Simulation summary

With r²SCAN, we obtain for cotunnite-type ZrO₂ (Pnma) (remark: doubtful: two programs disagree under PBEsol) a formation enthalpy of -3.66 eV/atom. As measured, ZrO2 (phase not stated) has a formation enthalpy of -1080 kJ/mol (298 K). With LDA, we obtain for ZnSb2 (Immm) (remark: doubtful: it includes the strain energy of another functional's geometry) a formation enthalpy of 0.21 eV/atom.